ordered K<sub>0.5</sub>Na<sub>0.5</sub>AuH<sub>3</sub> (I-4m2) by QSGW with the vertex -> fundamental gap from vertex-corrected quasiparticle self-consistent GW 2.16 eV, vertex-corrected QSGW direct band gap 2.19 eV
potassium lithium sulfide KLiS (P4/nmm) by r2SCAN -> average volume per atom 21.5 Å3/atom
intermetallic PtCdSn (Pnma) by r2SCAN, for the best-conducting or the mean polarisation -> first plasmon energy E<sub>p</sub> (best-conducting or mean polarisation) 12.71 eV
intermetallic HfCuAl<sub>2</sub> (P4/mmm) by r2SCAN -> average volume per atom 15.8 Å3/atom
ZrB<sub>2</sub>O<sub>4</sub>F<sub>2</sub> (Fmm2) by HSE06 (remark: without LO-TO splitting) -> highest optical phonon frequency at Γ 1466 cm^-1
rhodium indium germanide Rh<sub>3</sub>In<sub>3</sub>Ge<sub>4</sub> (Im-3m) by a learned potential, at 300 K with vibrations, on a structure that the potential relaxed and DFT didn't -> MLIP atomic volume at 300 K with phonon contributions 17.93 Å3/atom
Lu2GeS4 (C2/m) by r2SCAN+rVV10 -> average volume per atom 23.0 Å3/atom
Be<sub>2</sub>AlAsSe<sub>2</sub> (Pmn2<sub>1</sub>) by perturbation theory for the dielectric response (r2SCAN) -> high-frequency dielectric constant ε<sub>∞</sub> used in the polaron model 6.42
potassium gold telluride KAu<sub>3</sub>Te<sub>2</sub> (C2/m) by r2SCAN -> ΔH<sub>f</sub> -0.33 eV per atom
KPdIO<sub>6</sub> (P312) by r2SCAN+rVV10 -> calculated bandgap energy 2.10 eV
lanthanum oxyhydride (F-43m) by r2SCAN -> ω<sub>max</sub>(Γ) without LO-TO splitting 951 cm^-1, position of the strongest Raman peak between 120 and 400 cm⁻¹ 265 cm^-1, scattering efficiency S of the strongest band at Raman shifts from 120 to 400 cm⁻¹ 322.7 10⁻⁹ per cm and steradian, total Raman dS/dΩ (non-LO modes, 120–400 cm⁻¹) 322.7 10⁻⁹ per cm and steradian, peak area of the strongest Raman mode in the 120–400 cm⁻¹ region normalized to the area of the entire spectrum 52 %
intermetallic La<sub>4</sub>Th (I4/m) by r2SCAN -> formation energy ΔE<sub>cp</sub> relative to the most competing phases 36 meV/atom, total DOS at the Fermi energy 1.63 per eV per atom
zirconium chromium boride ZrCrB<sub>4</sub> (Cmmm), wavelength: 633, thickness: 10 by r2SCAN -> smallest eigenvalue of the plasma frequency tensor 2.62 eV, R at 633 nm 53 %, −ε<sub>1</sub>/ε<sub>2</sub> at 633 nm 0.00, color coordinate L* 76, CIE a* 2, b* 3
intermetallic LiSn<sub>2</sub> (Cmce), spin polarization neglected by r2SCAN -> ΔH<sub>f</sub> -0.11 eV per atom
YNi<sub>2</sub>SiP (I4mm) by r2SCAN -> energy cost of the most favourable interchange of two atoms of different species 2.38 eV
RbBi2 (Fd-3m) by phonons alone in PBEsol, at 300 K -> electron mean free path λ (300 K) 4.7 nm
yttrium iridium phosphide YIrP (I4<sub>1</sub>md) by linear response in PBEsol -> electron-phonon interaction constant λ 0.83
bismuth sulfide Bi<sub>3</sub>S<sub>4</sub> (P2<sub>1</sub>/m) by r2SCAN -> net magnetic moment μ 0.00 Bohr magnetons per atom
CaI<sub>3</sub>(SCN) (Pmn2<sub>1</sub>) by r2SCAN+rVV10 -> ρ 3.78 g/cm3, formation energy ΔE<sub>cp</sub> relative to the most competing phases 191 meV/atom, energy of cohesion 3.77 eV per atom
WAlB (Cmcm) by r2SCAN -> width of the spectral range with hyperbolic behavior 0.08 eV, CIELAB chroma 6, color coordinate L* 69, CIE a* 0.00, b* -6, solar absorptance of a flat surface 52 %
K<sub>2</sub>Be<sub>3</sub>SiAs<sub>4</sub> (C222) by r2SCAN -> electronic dielectric constant 7.02, lowest optical phonon frequency 88 cm^-1, highest zone-centre vibrational frequency including the LO shift 532 cm^-1, in-phase vibration frequency of K and its periodic replicas 107 cm^-1
CuAl2O4 (P-1) by r2SCAN -> calculated lowest direct bandgap 1.74 eV
ordered PtHg<sub>0.5</sub>Cd<sub>0.5</sub> (P4/mmm) by r2SCAN -> ΔH<sub>f</sub> -0.22 eV per atom
Ta4N5 (I4/m) by r2SCAN -> ΔH<sub>f</sub> -1.27 eV per atom